Computed values

zircon-type LuAsO4 / HSE03 / calculated largest energy gap near the Fermi level 5.709 eV / calculated energy of the lowest unoccupied state relative to the highest occupied state 5.709 eV
monoclinic BiSbTe3 (space group P2/m) / PET-OMat-S+D3(BJ) (machine-learned potential) / average volume per atom 33.0 Å^3/atom
Na5MgAg2O4 (space group P1), middle pair / PET-OMAD-S (machine-learned potential) / pair interaction energy (negative = attractive) 0.648 eV
CsRbH2 (space group R-3m), neutral Cs vacancy, 28-atom cell / GGA-PBE / average outward breathing displacement of the defect's nearest neighbours 0.273 angstrom / largest atomic shift in the host crystal 0.275 angstrom
hexagonal ZrMoS4 (space group P-6m2), neutral molybdenum-on-zirconium antisite, 54-atom cell / r2SCAN meta-GGA / average DOS within approximately ±0.4 eV of the Fermi level 0.197 states/eV per atom
cubic Fe(110) surface (space group Fm-3m), 8.4 Å film / GGA-PBEsol (remark: doubtful) / nearest-neighbor distance averaged over all atoms 2.309 angstrom / height difference between the highest and lowest nuclei in the film 6.970 angstrom / minimum interatomic distance 2.277 angstrom
orthorhombic In2Ga3As5(100) surface (space group Imm2), 8.4 Å film / rSCAN / calculated bandgap 1.24 eV [experiment: Ga0.6In0.4As (alloy, F-43m): band gap = 0.9 eV (polycrystal, direct, n-type, extrapolated to 0 K, optical absorption)]
CuPt-ordered GaAlAs2 (space group R3m), (11-20) surface, 8.0 Å film / HSE06@PBE / calculated bandgap 1.67 eV
cubic Au3Cu(111) surface (space group Pm-3m), 9.2 Å film / r2SCAN meta-GGA / surface formation energy 0.95 J m-2
W2SSe3 (space group C2/m), sheet, 1 layer / HSE06@PBE (remark: doubtful) / CBM depth below vacuum 3.09 eV
tetragonal RbWN2F (space group P4/mmm) / r2SCAN meta-GGA / average DOS within approximately ±0.4 eV of the Fermi level 0.322 states/eV per atom
trigonal Hf4ZrTi3S16 (space group P-3m1) / MACE-MPA-0+D3(BJ) (machine-learned potential) / stiffness matrix element C44 8.12 GPa / largest normal-mode wavenumber at the simulation cell's Brillouin-zone center 348.7 cm⁻¹
trigonal HfSSe (space group P-3m1), nanosheet, 1 layer / PBE+D3(BJ) / CBM depth below vacuum 4.97 eV
tetragonal Ni2B(101) surface (space group I4/mcm), 8.0 Å film / vdW-DF-cx (remark: doubtful: it includes the strain energy of another functional's geometry) / surface formation energy 2.80 J m-2
orthorhombic MoB4(110) surface (space group Immm), 5.1 Å film / GGA-PBE / work function Φ 4.91 eV
rutile-type ZrO2 / GGA-PBEsol / calculated bandgap 3.45 eV [experiment: ZrO2 (phase not stated): band gap = 5.68 eV]
rhombohedral ScInAl2N4 (space group R-3m), silicon replacing aluminum, 12.5% Si / GGA-PBEsol / calculated largest energy gap near the Fermi level 1.169 eV / calculated energy of the lowest unoccupied state relative to the highest occupied state 0.000 eV
trigonal TaMoS4 (space group P-3m1), rhenium replacing tantalum, 1 in 6 / PBE+D3(BJ) / average DOS within approximately ±0.4 eV of the Fermi level 0.252 states/eV per atom
trigonal Cu2InAlO4 (space group P-3m1) / MACE-MPA-0 (machine-learned potential) / average volume per atom 12.3 Å^3/atom
InCl (space group Cmcm), (001) surface, 9.0 Å film / rSCAN (remark: doubtful: it includes the strain energy of another functional's geometry) / surface formation energy 0.13 J m-2
orthorhombic Co2CSe(100) surface (space group Pmn21), 5.6 Å film / MACE-MPA-0 (machine-learned potential) / surface formation energy 0.57 J m-2
cubic Zr3VC4 (space group Pm-3m), molybdenum replacing vanadium, 1 in 4 / r2SCAN meta-GGA / ΔE_sub 0.33 eV
cubic Zr4Co7Si6 (space group Im-3m), hafnium replacing zirconium, 1 in 8 / r2SCAN meta-GGA / a 7.686 angstrom / mean dopant-site bond length (CN = 12) 2.739 angstrom / volume change per atom -0.282 %
AgAl3 (space group P-1), neutral Al-on-Ag antisite, 32-atom cell / GGA-PBE / average outward breathing displacement of the defect's nearest neighbours -0.011 angstrom / largest atomic shift in the host crystal 0.050 angstrom